Simulation summary

TiAg2S3 [P31m, trigonal], chlorine replacing sulfur by derived from HSE06, and from the study of a defect (r2SCAN+rVV10, against HSE06's band edges, with one trapped carrier's self-interaction removed) -> defect formation energy of the ionised donor at the conduction band edge 0.70 eV
GaCd2LiTe4 [I-4, tetragonal], indium replacing cadmium by derived from HSE06, and from the study of a defect (r2SCAN, against HSE06's band edges, with one trapped carrier's self-interaction removed) -> defect formation energy of the ionised donor at the conduction band edge 1.06 eV
SrBa3C6 [P-1, triclinic], nitrogen replacing carbon by derived from HSE06, and from a hydrogen-like model (on r2SCAN+rVV10's band mass), and from the study of a defect (r2SCAN+rVV10, against HSE06's band edges) -> defect formation energy of the ionised donor at the conduction band edge 0.30 eV
Zn5In2Sn5N12 [Cm], O on N's site by derived from HSE06, and from a hydrogen-like model (on r2SCAN+rVV10's band mass), and from the study of a defect (r2SCAN+rVV10, against HSE06's band edges) -> defect formation energy of the ionised donor at the conduction band edge -1.24 eV
SnIn2ZnN4 [Pc, monoclinic], oxygen replacing nitrogen by derived from HSE06, and from a hydrogen-like model (on r2SCAN+rVV10's band mass), and from the study of a defect (r2SCAN+rVV10, against HSE06's band edges) -> defect formation energy of the ionised donor at the conduction band edge -0.07 eV
As2O3 [Pccn, orthorhombic], fluorine replacing oxygen by derived from HSE06, and from the study of a defect (r2SCAN+rVV10, against HSE06's band edges, with one trapped carrier's self-interaction removed) -> defect formation energy of the ionised donor at the conduction band edge 2.58 eV
NbNaO3 [P212121, orthorhombic], fluorine replacing oxygen by derived from HSE06+D3, and from a hydrogen-like model (on r2SCAN's band mass), and from the study of a defect (r2SCAN, against HSE06's band edges) -> defect formation energy of the ionised donor at the conduction band edge 0.31 eV
HfSeS [P3m1, trigonal], chlorine replacing sulfur by derived from HSE06, and from a hydrogen-like model (on r2SCAN+rVV10's band mass), and from the study of a defect (r2SCAN+rVV10, against HSE06's band edges) -> defect formation energy of the ionised donor at the conduction band edge 0.61 eV